Q: What does B2GP-PLYP-D3(BJ)//ωB97X-D3(BJ) give for the electron-induced heterolytic dissociation Sb(CF3)3 → Sb(CF3)2⁻ + CF3⁺ in the gas phase (remark: not checked against measurements)?
A: The E_th (thermochemical, 0 K) is 8.89 eV.

Task: estimate the PBE0-D3(BJ)//ωB97X-D3(BJ) result for the gas-phase dissociative ionization e⁻ + Si(O)H2 → Si(O)H + H⁺ + 2 e⁻ (remark: not checked against measurements).
Answer: E_th (thermochemical, 0 K) 16.97 eV